Ti3InN (Pm-3m), +4.5% uniaxial strain along [001], other dimensions held
functional: SG4
wavenumber of the lowest-lying optical phonon at the Brillouin zone centre (negative if imaginary): 161.1 cm-1

AlTlZnSe$_3$Te (P1)
functional: HSE06
calculated band gap: 1.42 eV

CaCuO2 (P4/mmm), +3% biaxial strain in the (100) plane, other dimensions held
functional: HSE06
calculated band gap: 0.00 eV
experimental value: unstrained CaCuO2 (P4/mmm): band gap = 1.5 eV

TiZr$_2$S$_2$Se$_4$ (P$\bar{3}$m1)
functional: r2SCAN+D3(BJ)
volume per atom: 23.3 A^3/atom